Calculated properties

Crystal & Space group & Case & Theory & Result \\
\hline
RbYbCoO$_{3}$ & Cmcm, #63 & - & r2SCAN+U shifted to the HSE06 gap & n (E ∥ a, λ = 589 nm) 1.86; index of refraction for b-polarized light (589 nm) 1.72; real part of the refractive index for E ∥ c at 589 nm 1.83 \\
Y$_{6}$Co$_{2}$Al & Immm, #71 & - & r²SCAN & Co–Co nearest-neighbor distance 2.16 Å; Y–Co nearest-neighbor distance 2.83 Å; Y–Al nearest-neighbor distance 3.02 Å \\
LaPdSn$_{2}$ & P2$_{1}$/m, #11 & - & r²SCAN & imaginary part of the interband dielectric function at 3 eV 14; imaginary part of the interband dielectric function at 5 eV 8.6 \\
C30H28Cl2N4O2Pt & P-1 & - & r2SCAN+rVV10 & electron effective mass 8.90 m0 \\
Y$_{7}$Pt$_{2}$Bi$_{2}$ & Imm2, #44 & - & r²SCAN & volume per atom 28.2 Å³/atom \\
ordered Mg$_{0.5}$Cd$_{0.5}$S & C2/m, #12 & - & HSE & calculated electronic band gap 3.06 eV \\
Y4NiIn3 & P4/mmm & - & r²SCAN & Fermi-level density of states 0.54 per eV per atom \\
Ti$_{5}$MoC$_{6}$ & C2/m, #12 & - & r²SCAN & stiffness matrix element C$_{11}$ 552 GPa; stiffness matrix element C$_{12}$ 141 GPa; stiffness matrix element C$_{13}$ 150 GPa; stiffness matrix element C$_{22}$ 554 GPa; stiffness matrix element C$_{23}$ 150 GPa; stiffness matrix element C$_{33}$ 542 GPa \\
NiSbP & P2$_{1}$/c, #14 & 121Sb Mössbauer spectrum & r²SCAN & antimony isomer shift referenced to InSb -0.94 mm/s; Sb quadrupole coupling constant -3.25 mm/s; electric field gradient V$_{zz}$ at Sb 7.41 ×10²¹ V/m²; Sb quadrupolar asymmetry parameter η$_{Q}$ 0.65 \\
Ni$_{21}$Sn$_{2}$P$_{6}$ & Fm$\bar{3}$m, #225 & - & r²SCAN & Fermi-level DOS projected onto Ni 3d orbitals (per eV per Ni atom) 0.23; Fermi-level DOS projected onto Sn 5s orbitals (per eV per Sn atom) 0.051; Fermi-level DOS projected onto Sn 5p orbitals (per eV per Sn atom) 0.30; Fermi-level DOS projected onto P 3p orbitals (per eV per P atom) 0.089 \\
VMnPd$_{4}$ & Pmmm, #47 & - & r²SCAN & magnetic moment 0.00 μB/atom \\
Zr$_{2}$CoRu & Fm$\bar{3}$m, #225 & - & r²SCAN & μ_0M_s 0.19 T; electron spin polarisation at ε$_{F}$ 56 % \\